Al0.625Ga0.375P0.375Sb0.625/InP, pseudomorphic on InP(001) by HSE06 + spin-orbit coupling -> conduction band offset (second layer relative to the first layer) -0.557 eV, valence band offset (first layer relative to the second layer) 0.573 eV, computed energy gap of the first layer 1.37 eV, computed energy gap of the second layer 1.38 eV
In0.25Al0.75As0.375P0.625/ZnS0.4375Te0.5625 on In0.125Ga0.875As(110) by HSE06 + spin-orbit coupling (remark: this method failed a lab check: barrier for electrons) -> conduction band offset (second layer relative to the first layer) 0.179 eV
In0.6875Ga0.3125As0.5625P0.4375/In0.4375Al0.5625As, pseudomorphic on InP(001) by HSE06 + spin-orbit coupling -> conduction band offset (second layer relative to the first layer) 0.512 eV, valence band offset (first layer relative to the second layer) 0.131 eV, computed energy gap of the first layer 0.884 eV, computed energy gap of the second layer 1.53 eV
PbSn0.75Ti0.25O3/CaSnO3, pseudomorphic on PbSn0.75Ti0.25O3(001) by a dielectric-dependent hybrid + spin-orbit coupling (remark: this method failed a lab check: barrier for electrons) -> conduction band offset (second layer relative to the first layer) -0.0893 eV
GaAs0.1875Sb0.8125/AlAs, pseudomorphic on In0.625Ga0.375As0.4375P0.5625(110) by HSE06 + spin-orbit coupling -> conduction band offset (second layer relative to the first layer) 0.0770 eV, valence band offset (first layer relative to the second layer) 1.31 eV, computed energy gap of the first layer 0.486 eV, computed energy gap of the second layer 1.88 eV
In0.25Ga0.75As0.6875Sb0.3125/In0.125Al0.625Ga0.25As0.3125Sb0.6875, pseudomorphic on InP(001) by HSE06 + spin-orbit coupling -> conduction band offset (second layer relative to the first layer) 0.727 eV, valence band offset (first layer relative to the second layer) -0.0486 eV, computed energy gap of the first layer 0.550 eV, computed energy gap of the second layer 1.23 eV
In0.5625Ga0.4375As/In0.125Al0.6875Ga0.1875As0.6875Sb0.3125, pseudomorphic on InP(001) by HSE06 + spin-orbit coupling -> conduction band offset (second layer relative to the first layer) 0.951 eV, valence band offset (first layer relative to the second layer) 0.0247 eV, computed energy gap of the first layer 0.601 eV, computed energy gap of the second layer 1.58 eV
In0.4375Ga0.5625As/Al0.625Ga0.375As0.625Sb0.375, pseudomorphic on GaAs(001) by HSE06 + spin-orbit coupling -> conduction band offset (second layer relative to the first layer) 0.576 eV, valence band offset (first layer relative to the second layer) -0.0651 eV, computed energy gap of the first layer 0.784 eV, computed energy gap of the second layer 1.30 eV
CdSe/ZnSe0.125Te0.875, pseudomorphic on Zn0.125Cd0.875Se(001) by HSE06 + spin-orbit coupling -> conduction band offset (second layer relative to the first layer) 1.22 eV, valence band offset (first layer relative to the second layer) -0.730 eV, computed energy gap of the first layer 1.37 eV, computed energy gap of the second layer 1.87 eV
GaAs0.5Sb0.5/AlAs, pseudomorphic on In0.0625Ga0.9375As(001) by HSE06 + spin-orbit coupling -> conduction band offset (second layer relative to the first layer) -0.111 eV, valence band offset (first layer relative to the second layer) 1.22 eV, computed energy gap of the first layer 0.861 eV, computed energy gap of the second layer 1.97 eV
In0.25Ga0.75As0.125Sb0.875/In0.25Al0.75As0.375Sb0.625, pseudomorphic on GaSb(001) by HSE06 + spin-orbit coupling -> conduction band offset (second layer relative to the first layer) 0.547 eV, valence band offset (first layer relative to the second layer) 0.490 eV, computed energy gap of the first layer 0.361 eV, computed energy gap of the second layer 1.40 eV
InAs/In0.3125Al0.6875As0.4375Sb0.5625, pseudomorphic on InP(001) by HSE06 + spin-orbit coupling -> conduction band offset (second layer relative to the first layer) 1.17 eV, valence band offset (first layer relative to the second layer) -0.178 eV, computed energy gap of the first layer 0.319 eV, computed energy gap of the second layer 1.31 eV
In0.75Ga0.25As/AlSb, pseudomorphic on In0.875Al0.125As(001) by HSE06 + spin-orbit coupling -> conduction band offset (second layer relative to the first layer) 1.26 eV, valence band offset (first layer relative to the second layer) -0.259 eV, computed energy gap of the first layer 0.330 eV, computed energy gap of the second layer 1.33 eV
Zn0.0625Cd0.9375Se/MgSe, pseudomorphic on GaSb(001) by HSE06 + spin-orbit coupling -> conduction band offset (second layer relative to the first layer) 1.23 eV, valence band offset (first layer relative to the second layer) 0.726 eV, computed energy gap of the first layer 1.40 eV, computed energy gap of the second layer 3.36 eV
InAs/AlAs0.1875Sb0.8125, pseudomorphic on AlSb(001) by HSE06 + spin-orbit coupling -> conduction band offset (second layer relative to the first layer) 1.27 eV, valence band offset (first layer relative to the second layer) -0.0868 eV, computed energy gap of the first layer 0.175 eV, computed energy gap of the second layer 1.36 eV
Ge0.875Sn0.125/Si0.78125Ge0.21875, pseudomorphic on Si0.375Ge0.625(001) by HSE06 + spin-orbit coupling -> conduction band offset (second layer relative to the first layer) -0.405 eV, valence band offset (first layer relative to the second layer) 0.873 eV, computed energy gap of the second layer 0.789 eV